First-principles data

Calculations on TiRuGe (space group Ima2) (r2SCAN structure, axes c < a < b) with r²SCAN + SOC yield a ballistic conductance per unit area across the (001) plane of 0.133 ×10¹⁵ S/m², a ballistic conductance per unit area across the (100) plane of 0.244 ×10¹⁵ S/m², a ballistic conductance per unit area across the (010) plane of 0.101 ×10¹⁵ S/m², a ballistic conductance per unit area across the (110) plane of 0.225 ×10¹⁵ S/m², a ballistic conductance per unit area across the (101) plane of 0.198 ×10¹⁵ S/m² and a ballistic conductance per unit area across the (011) plane of 0.134 ×10¹⁵ S/m².
With r²SCAN+rVV10 with HSE06 band edges, we obtain for hafnium on the molybdenum site in 2H-molybdenum diselenide (space group P6<sub>3</sub>/mmc) (remark: a lower state may be missing) an upper limit of the stable charge-state range of 0.00 e.
Calculations on a Zn atom (neighbours O at 1.92, 1.92, 1.95 and 2.11 Å; H at 1.70 Å; nearest metal Ga at 2.74 Å; 1.7 Å from the defect) at interstitial H (charge 0; as H on metal; nearest metals Zn at 1.7 Å, Ga at 2.4 Å, Zn at 2.5 Å, Ga at 2.8 Å and In at 3.0 Å) in amorphous phase of InGaZnO<sub>4</sub> (270 K/ps quench) with DFT (r2SCAN) (remark: a learned potential made the glass; the structure isn't a minimum in HSE06; this form is never the stable one in HSE06) yield a s-projected atomic spin population (PAW sphere) of -0.011 electrons, a spin-up minus spin-down p occupancy of the atom's PAW sphere of 0.000 electrons and a d-orbital spin population in the atom's PAW sphere of 0.086 electrons.
Calculations on a pair of neutral Mg and Zn atoms in vacuum (lowest-energy electronic solution found, interaction potential in units of the bare nucleus–nucleus Coulomb energy) with scalar-relativistic r²SCAN (remark: not checked against measurements) yield a screening function at r = 3 Å of -3.99e-05.
Calculations on the reaction Si-H + HF → Si-F + H2 of one molecule with one Si-H bond in Si-rich a-SiN:H with 13 at.% H (Si<sub>52</sub>N<sub>56</sub>H<sub>16</sub> model) (a single 1.47 Å bond taken as typical, Si under attack has 1 Si–H and 3 Si–N bonds, leaving H is bonded to 1 Si) with PBE0-D3(BJ) on r²SCAN+rVV10 geometries (remark: barely checked against measurements; the glass is a bond-switching model; probably about 0.2 eV too low, to judge by coupled cluster on molecules) yield a barrier height ΔE‡ relative to the infinitely separated molecule and glass of 1.25 eV and an activation barrier ΔE‡ referenced to the molecule's most stable precursor state at the bond of 0.98 eV.
Calculations on the reaction Cu(acac)2* → Cu(CH3C(O)CHC(CH2)O)(acac)* + H* on Al-terminated θ-CuAl2(001) precovered with 5.5 C2H5 per nm² (1.83 nm² cell, acac: acetylacetonate) with optB88-vdW//rev-vdW-DF2 (remark: the same calculation in rev-vdW-DF2 missed its lab check on clean surfaces' barriers; the surface itself rearranges; the layer rearranges into a higher form than its reference, and a lower one may exist; it binds differently on the clean surface) yield a ΔΔE_TS (covered − clean, each vs. gas phase) of 3.74 eV.
Calculations on an ordered monolayer of the aminosilane C6H17NSi (O-H* + R-SiMe2(NMe2) → O-SiMe2R* + HNMe2, R = ethyl) on α-cristobalite SiO2(101) with 4.9 single silanols per nm² (2.45 molecules per nm², 2 per cell) with optB88-vdW on rev-vdW-DF2 geometries (remark: this kind of calculation missed its lab check; such changes were mostly too negative) yield a ΔΦ (vacuum level shift, no band bending) of -0.82 eV.
Calculations on interstitial Na in ZrSiO4 (space group I41/amd) (in the lowest form on its migration path) with DFT (r2SCAN) (remark: not checked against measurements) yield a V<sub>rel</sub> (q = +1, E<sub>F</sub> = VBM) of 8.2 Å3 and a defect relaxation volume in charge state +1 at E<sub>F</sub> = E<sub>CBM</sub> of 12.6 Å3.